When Sn₂Pb₃Si₃ (R3m, no. 160) is calculated with PET-OMAD-S (machine-learned potential), the lowest optical phonon frequency at Γ (imaginary shown as negative) is 18.40 1/cm. When CdMn₃Te₄ (P3̄m1, no. 164) (pressurized to 6 GPa) is calculated with optB86b-vdW, the average DOS within approximately ±0.2 eV of the Fermi level is 0.553 states/eV per atom, the spin polarisation near the Fermi level is 16.95 % and the largest atomic spin magnetic moment is 3.683 μB. When Cu₂BiGaO₄ (P3̄m1, no. 164) is calculated with MACE-MPA-0 (machine-learned potential), the formation enthalpy is -1.09 eV atom⁻¹. We ran GGA-PBEsol on Al2PSb (R3m) (-2.4% biaxial strain in the (11-20) plane) and found that its atomic volume is 23.9 A^3/atom. We ran PBE+U on Sr₃InFeO₆ (R3̄c, no. 167) and found that its formation enthalpy is -2.58 eV atom⁻¹. When perovskite CsCdF₃ (biaxially strained by +2% in the (111) plane) is calculated with r²SCAN, the ΔE vs. the undeformed cell is 3.661 meV per atom and the mean in-plane stress (negative in compression) is 1.813 GPa. When Y₂AlN₃ (Immm, no. 71) is calculated with r²SCAN (remark: doubtful), the electron band mass is 0.31 m0. We ran PBE+D3(BJ) on Al₄Se₃S (P3m1, no. 156) (using the Ga₄Se₃S cell parameters) and found that its lowest optical phonon frequency at Γ (imaginary shown as negative) is 26.70 1/cm. We ran r²SCAN on In₂GaSb₃ (P3m1, no. 156) and found that its bulk elastic modulus is 46 GPa. When Nb₃Al₅ (Pmmm, no. 47) is calculated with GGA-PBEsol, the longest Al–neighbour distance in the first coordination sphere is 3.022 Å. We ran GGA-PBEsol on InNbO₄ (Cmmm, no. 65) (biaxially strained by +2.4% in the (010) plane) and found that its ΔE vs. the undeformed cell is 22.13 meV per atom and its mean in-plane stress (negative in compression) is 11.68 GPa. When MgCd₂ZnSe₄ (I4̄, no. 82) (biaxially strained by -1.2% in the (001) plane) is calculated with GGA-PBE, the atomic volume is 27.1 A^3/atom. We ran optB86b-vdW on Ge₂BiGaTe₅ (P3m1, no. 156) (P3m1 ordered phase, 30% dissimilar pairs) (remark: doubtful: it includes the strain energy of another functional's geometry) and found that its formation enthalpy is -0.14 eV atom⁻¹. We ran r²SCAN on Cs₂CdSeSO₆ (R3m, no. 160) and found that its length of lattice vector a is 5.760 Å, its lattice parameter c is 21.03 Å, its volumetric mass density is 4.825 g/cm3 and its mean nearest-neighbour (NN) spacing is 1.968 Å. We ran GGA-PBEsol on cubic PbTiO₃ and found that its m_h* (harmonic average over directions) is 0.416 m0. We ran GGA-PBE on TiWO₅ (Amm2, no. 38) (biaxially strained by -0.75% in the (100) plane) and found that its atomic volume is 13.1 A^3/atom. We ran GGA-PBE on TiSi2O6 (C2) (+1.6% biaxial strain in the (001) plane) and found that its computed smallest valence-to-conduction band gap at the same k-point is 4.293 eV. When MnFeCoNi5 (Pmm2) (+1% biaxial strain in the (001) plane) is calculated with GGA-PBEsol, the computed band-gap energy is 0.00 eV. We ran GGA-PBE on Hg₂SeTe (P4̄m2, no. 115) (-1.5% uniaxial strain parallel to [001]) and found that its ΔE vs. the undeformed cell is 0.473 meV per atom and its uniaxial stress σ (positive in tension) is -0.261 GPa. When WCrO₆ (P2₁/m, no. 11) is calculated with r2SCAN+rVV10 (remark: doubtful: it includes the strain energy of another functional's geometry), the formation enthalpy is -1.90 eV atom⁻¹. When ZnSiN₂ (R3m, no. 160) is calculated with PET-OMat-S (machine-learned potential), the single-crystal elastic constant C44 is 77.27 GPa. We ran r²SCAN on Cd₅ZnS₃Se₃ (P3m1, no. 156) and found that its atomic volume is 26.1 A^3/atom. We ran PET-OMAD-S+D3(BJ) (machine-learned potential) on Cs₂Sn₂Cl₃Br₃ (P4mm, no. 99) and found that its atomic volume is 34.4 A^3/atom. When Zr10NiSnAs4 (I422) is calculated with GGA-PBE, the largest atomic spin magnetic moment is 0.000 μB. When CeCuZn (Imm2, no. 44) is calculated with SCAN, the magnetic moment per atom is 0.22 Bohr magnetons per atom. We ran DFT-LDA on Zn₆GaBi (R3̄m, no. 166) and found that its average DOS within approximately ±0.2 eV of the Fermi level is 0.350 states/eV per atom. We ran GGA-PBE on WMo₂Si₆ (C222, no. 21) (biaxially strained by -1.5% in the (001) plane) and found that its length of lattice vector a is 4.551 Å, its cell length b is 7.876 Å, its lattice parameter c is 6.689 Å, its volumetric mass density is 7.539 g/cm3, its mean nearest-neighbour (NN) spacing is 2.579 Å and its min. Mo–1NN distance is 2.586 Å. When GeBiSbSe₄ (I4̄m2, no. 119) is calculated with SevenNet-0 (machine-learned potential) (remark: without LO-TO splitting), the highest Γ-point phonon frequency is 132 1/cm. We ran r²SCAN on TiSO₅ (Pnma, no. 62) (+1.6% (001) biaxial strain, out-of-plane dimension fixed) (remark: doubtful) and found that its electron band mass is 1.17 m0. We ran GGA-PBE on PbMnTi2O6 (P4/mmm) (remark: doubtful: it includes the strain energy of another functional's geometry) and found that its formation enthalpy is -2.18 eV atom⁻¹. We ran r²SCAN on MgV₂O₄ (I4₁/amd, no. 141) and found that its magnetic moment per atom is 0.00 Bohr magnetons per atom. When AgIn (C2/m, no. 12) (biaxially strained by -2.4% in the (001) plane) is calculated with r²SCAN, the length of lattice vector a is 4.987 Å, the cell length b is 3.479 Å, the lattice parameter c is 4.971 Å, the volumetric mass density is 9.092 g/cm3, the mean nearest-neighbour (NN) spacing is 2.877 Å and the min. Ag–1NN distance is 2.877 Å.